DFT results

Formula; Case; Functional; Remark; Minimum Ti–Si bond length [Å]; Ti-Si bond length (max) [Å]; Interatomic distance of the Ti-C bond (substrate to adsorbate) [Å]
clean C54-TiSi2(001); "surface Ti atom (bonded to 8 Si, and to C of the adsorbate; 0.1 Å below the adsorbate-free surface's top heavy atom; one of 2 alike) beside reacted CF2 (split into CF (on Si and Ti) and F (on Ti)), coverage 0.64 per nm²"; r2SCAN+rVV10; "the thin slab distorts; the surface is metastable, as it has a lower form; other products may be lower"; 2.49; 2.81; 2.45